First-principles data

Formula & Symmetry & Functional & Result \\
\hline
Fe2ScGe2 & Pbcm & r2SCAN meta-GGA & average partial charge on scandium by Bader partitioning 1.55 e; average partial charge on iron by Bader partitioning -0.09 e; average partial charge on germanium by Bader partitioning -0.69 e \\
Fe2AgCl6 & C2 & r2SCAN+U+rVV10 & average partial charge on silver by Bader partitioning 0.67 e; average partial charge on iron by Bader partitioning 1.45 e; average partial charge on chlorine by Bader partitioning -0.60 e \\
CmP5 & P2_1/m & r2SCAN meta-GGA & ⟨q_Bader⟩(Cm) 1.70 e; average partial charge on phosphorus by Bader partitioning -0.34 e \\
GaNi2La3 & P2_1/c & r2SCAN meta-GGA & average partial charge on lanthanum by Bader partitioning 1.12 e; average partial charge on nickel by Bader partitioning -1.13 e; average partial charge on gallium by Bader partitioning -1.08 e \\
barium cobalt orthosilicate & P6_3 & r2SCAN+U & average partial charge on barium by Bader partitioning 1.65 e; average partial charge on cobalt by Bader partitioning 1.35 e; average partial charge on silicon by Bader partitioning 3.30 e; average partial charge on oxygen by Bader partitioning -1.58 e \\
PdNi3Fe & P-1 & r2SCAN meta-GGA & average partial charge on iron by Bader partitioning 0.53 e; average partial charge on nickel by Bader partitioning -0.05 e; average partial charge on palladium by Bader partitioning -0.39 e \\
Ni2NdAs2 & I4/mmm & r2SCAN meta-GGA & average partial charge on neodymium by Bader partitioning 1.57 e; average partial charge on nickel by Bader partitioning -0.09 e; average partial charge on arsenic by Bader partitioning -0.70 e \\
CeBaCl5 & C2/c & r2SCAN+U & average partial charge on barium by Bader partitioning 1.66 e; average partial charge on cerium by Bader partitioning 2.12 e; average partial charge on chlorine by Bader partitioning -0.76 e \\
Sr3Fe2TeO9 & P-3c1 & r2SCAN+U & average partial charge on strontium by Bader partitioning 1.64 e; average partial charge on iron by Bader partitioning 1.91 e; average partial charge on tellurium by Bader partitioning 3.42 e; average partial charge on oxygen by Bader partitioning -1.35 e \\
USrO3 & Pnma & r2SCAN+U & average partial charge on strontium by Bader partitioning 1.60 e; average partial charge on uranium by Bader partitioning 2.53 e; average partial charge on oxygen by Bader partitioning -1.38 e \\
Cu2YO4 & I4_1/a & r2SCAN meta-GGA & average partial charge on yttrium by Bader partitioning 2.27 e; average partial charge on copper by Bader partitioning 1.18 e; average partial charge on oxygen by Bader partitioning -1.16 e \\
Ga5Rh2Sr & Immm & r2SCAN meta-GGA & average partial charge on strontium by Bader partitioning 1.38 e; average partial charge on rhodium by Bader partitioning -1.09 e; average partial charge on gallium by Bader partitioning 0.16 e \\